LaMn2CmO6 in Pmc21 by r2SCAN+U => energy above the convex hull 5 meV/atom, ρ 8.08 g/cc, net magnetic moment 1 μB per formula unit, heat of formation with spin-orbit effects included -2.937 eV/atom
Sr2InMoO6 in I4/mmm by r2SCAN+U => heat of formation -2.54 eV/atom